Computed values

LAK predicts that KSbSe2 in P4/mbm has a mean density of states in a window of roughly ±0.2 eV centred on E_F of 0.721 states/eV per atom. DFT-HSE06 gives Ca₈Co in Fm-3m, cubic (+0.75% axial strain in the [110] direction) (remark: doubtful) a mean density of states in a window of roughly ±0.2 eV centred on E_F of 0.586 states/eV per atom. OFR2 gives Sc₅SnS₄ in I4/m, tetragonal a mean density of states in a window of roughly ±0.2 eV centred on E_F of 0.470 states/eV per atom. DFT-PBEsol predicts that Mo3Ru3AgAl in Pmm2 (+3% shear strain between [010] and [001]) has a mean density of states in a window of roughly ±0.2 eV centred on E_F of 0.952 states/eV per atom, an E_strain of 1.977 meV atom⁻¹ and a shear stress of 1.420 GPa. DFT-r2SCAN predicts that Ta5Cr4 in I4/mmm (-3% biaxial strain in the (110) plane, other dimensions held) has a mean density of states in a window of roughly ±0.2 eV centred on E_F of 0.743 states/eV per atom and a direction-averaged in-plane stress σ_ip (positive for tension) of -17.54 GPa. DFT-r2SCAN gives Hf₂ZrCo in Cmc2₁, orthorhombic (-2.4% axial strain in the [100] direction) a mean density of states in a window of roughly ±0.2 eV centred on E_F of 1.101 states/eV per atom, an E_strain of 3.435 meV atom⁻¹ and a uniaxial stress σ (positive in tension) of -2.793 GPa. LDA+SOC gives MnRh₂Ga in Fm-3m, cubic a mean density of states in a window of roughly ±0.2 eV centred on E_F of 0.620 states/eV per atom, a maximum local spin moment of 3.284 μB and a largest single-atom μ_orb (magnitude) of 0.038 μB. optB88-vdW predicts that Ge3SSe3Te2 in P3m1 (-2.4% biaxial strain in the (0001) plane) has a mean density of states in a window of roughly ±0.2 eV centred on E_F of 0.522 states/eV per atom. DFT-PBEsol predicts that RhCo₆Al in P-6m2, hexagonal has a mean density of states in a window of roughly ±0.2 eV centred on E_F of 1.190 states/eV per atom, an electron spin polarization in an energy window around E_F of -51.87 % and a maximum local spin moment of 1.550 μB. MS-B86bl predicts that YRuPO in P4/nmm, tetragonal has a mean density of states in a window of roughly ±0.2 eV centred on E_F of 0.295 states/eV per atom. DFT-PBEsol predicts that a two-dimensional (2D) nanosheet of NbMoS₄ (isotropic in-plane strain of +1%) has a mean density of states in a window of roughly ±0.2 eV centred on E_F of 0.501 states/eV per atom, an E_strain of 2.659 meV atom⁻¹ and a mean in-plane 2D stress (positive = tensile) of 1.532 N/m. DFT-PBEsol predicts that Pb₂H₃I in P-3m1, trigonal has a mean density of states in a window of roughly ±0.2 eV centred on E_F of 0.070 states/eV per atom, an elastic stiffness constant C11 of 51.98 GPa, an elastic stiffness constant C12 of 43.60 GPa, an elastic stiffness constant C13 of 19.71 GPa, an elastic stiffness constant C33 of 72.51 GPa and an elastic stiffness constant C44 of 21.73 GPa. DFT (LDA) gives Rh₂TiGe in Fm-3m, cubic a mean density of states in a window of roughly ±0.2 eV centred on E_F of 1.372 states/eV per atom and an average electron speed at the Fermi level of 1.728 10⁵ m/s. r2SCAN+SOC gives AsSb₂Se₄ in R-3m, rhombohedral (at the lattice parameters of AsSb₂Te₄) (remark: doubtful: a control may not isolate what it is meant to, or may not be quite as described) a mean density of states in a window of roughly ±0.2 eV centred on E_F of 0.328 states/eV per atom. DFT-HSE06 predicts that TiPd₂ in I4/mmm, tetragonal (-3% axial strain in the [100] direction) has a mean density of states in a window of roughly ±0.2 eV centred on E_F of 0.380 states/eV per atom and an average electron speed at the Fermi level of 4.996 10⁵ m/s. DFT-r2SCAN predicts that Mn₅CuGe₂ in Amm2, orthorhombic (-1% axial strain in the [010] direction) has a mean density of states in a window of roughly ±0.2 eV centred on E_F of 0.736 states/eV per atom, an electron spin polarization in an energy window around E_F of -41.25 %, a maximum local spin moment of 3.682 μB, an E_strain of 7.941 meV atom⁻¹ and a uniaxial stress σ (positive in tension) of -4.779 GPa. DFT-r2SCAN gives HfTi₂CrC₄ in C2/m, monoclinic a mean density of states in a window of roughly ±0.2 eV centred on E_F of 0.279 states/eV per atom, an electron spin polarization in an energy window around E_F of 53.50 % and a maximum local spin moment of 1.986 μB. r2SCAN-L predicts that Ta3B2 in P4/mbm (+1.5% uniaxial strain along [100]) has a mean density of states in a window of roughly ±0.2 eV centred on E_F of 0.261 states/eV per atom. DFT-PBEsol predicts that YAuPb in P6₃/mmc, hexagonal has a mean density of states in a window of roughly ±0.2 eV centred on E_F of 0.709 states/eV per atom, a modulus of rigidity (Hill average) of 28.81 GPa, an E_Hill of 77.05 GPa, an elastic stiffness constant C11 of 140.4 GPa, an elastic stiffness constant C12 of 84.87 GPa and an elastic stiffness constant C13 of 58.56 GPa. AM05 gives La₃SnN₂ in I4/mmm, tetragonal (at 3 GPa) a mean density of states in a window of roughly ±0.2 eV centred on E_F of 0.537 states/eV per atom. DFT-PBEsol predicts that ScMo₅ in C2/m, monoclinic has a mean density of states in a window of roughly ±0.2 eV centred on E_F of 0.677 states/eV per atom, a modulus of rigidity (Hill average) of 96.26 GPa, an E_Hill of 251.5 GPa, a ν_VRH of 0.306, a longitudinal wave speed c_L in a polycrystal of 6.136 km s⁻¹ and a v_t (polycrystal) of 3.242 km s⁻¹. DFT (LDA) gives V₅CoSi₂ in P-4m2, tetragonal (+1.2% axial strain in the [110] direction) a mean density of states in a window of roughly ±0.2 eV centred on E_F of 0.777 states/eV per atom. BEEF-vdW predicts that IrTi₄Al₅ in P4/mmm, tetragonal has a mean density of states in a window of roughly ±0.2 eV centred on E_F of 0.834 states/eV per atom. DFT-r2SCAN gives Pb3GeO in Pm-3m (remark: doubtful) a mean density of states in a window of roughly ±0.2 eV centred on E_F of 0.245 states/eV per atom. DFT-PBEsol predicts that Hf₂TlN in R3m, rhombohedral has a mean density of states in a window of roughly ±0.2 eV centred on E_F of 0.382 states/eV per atom and an average electron speed at the Fermi level of 4.411 10⁵ m/s. WC predicts that rock salt cerium monosulfide has a mean density of states in a window of roughly ±0.2 eV centred on E_F of 2.904 states/eV per atom, an average electron speed at the Fermi level of 1.065 10⁵ m/s, a modulus of rigidity (Hill average) of 50.96 GPa, an E_Hill of 130.2 GPa, an elastic stiffness constant C11 of 261.9 GPa and an elastic stiffness constant C12 of 15.02 GPa. DFT-r2SCAN gives molybdenum mononitride in P6₃/mmc, hexagonal (+3% [0001]/[11-20] shear strain) a mean density of states in a window of roughly ±0.2 eV centred on E_F of 0.364 states/eV per atom, an E_strain of 6.508 meV atom⁻¹ and a shear stress of 6.946 GPa. BLYP gives Zn₂GePbAs₄ in I-42m, tetragonal a mean density of states in a window of roughly ±0.2 eV centred on E_F of 0.088 states/eV per atom. rVV10 predicts that VTaCS₂ in P3m1, trigonal has a mean density of states in a window of roughly ±0.2 eV centred on E_F of 0.309 states/eV per atom. OFR2 gives AgPtAu₆ in I4/mmm, tetragonal ((110) biaxial strain, ε = +0.75%) (remark: doubtful) a mean density of states in a window of roughly ±0.2 eV centred on E_F of 0.307 states/eV per atom. WC gives PdAu in R-3m, rhombohedral a mean density of states in a window of roughly ±0.2 eV centred on E_F of 0.726 states/eV per atom and an average electron speed at the Fermi level of 4.751 10⁵ m/s. DFT-HSE06 gives divanadium nitride in P4₂/mnm, tetragonal a mean density of states in a window of roughly ±0.2 eV centred on E_F of 0.617 states/eV per atom.